| crystal | case | functional | remark | result |
|---|---|---|---|---|
| Pca2_1 Hf$_{0.5}$Zr$_{0.5}$O$_{2}$ (011) slab in vacuum (8 cation layers) | polar axis c, Hf and Zr in alternate planes, at -1.5% biaxial strain, with 1 × (OH⁻ added on the positive face and H⁺ added on the negative face) per 36 Å² cell | r²SCAN+rVV10 | not checked against measurements | mean bond length in cation plane 1 from the P+ surface 2.076 angstrom; mean bond length in cation plane 2 from the P+ surface 2.122 angstrom; mean bond length in cation plane 3 from the P+ surface 2.133 angstrom; mean bond length in cation plane 4 from the P+ surface 2.130 angstrom; mean bond length in cation plane 5 from the P+ surface 2.129 angstrom; mean bond length in cation plane 6 from the P+ surface 2.129 angstrom |
| Ru(0001) with a (2×2) overlayer of 0.25 ML O in hcp hollow sites | reaction Hf(NEtMe)4 → Hf(NEtMe)3* + NEtMe* (Hf(NEtMe)4 = tetrakis(ethylmethylamido)hafnium), 1.01 nm² surface unit cell, gas-phase pressure of 10 Pa | transition-state theory on rev-vdW-DF2//r²SCAN+rVV10 | this method missed its lab check on sticking probabilities; crowded by its periodic images; the product can fall back, so it assumes a further step that takes 1 s | base-10 logarithm of the per-site net rate in s⁻¹ at 150 °C, assuming no competing reactions 1.5; base-10 logarithm of the per-site net rate in s⁻¹ at 250 °C, assuming no competing reactions 1.3; base-10 logarithm of the per-site net rate in s⁻¹ at 350 °C, assuming no competing reactions 0.7; base-10 logarithm of the per-site net rate in s⁻¹ at 450 °C, assuming no competing reactions -1.9 |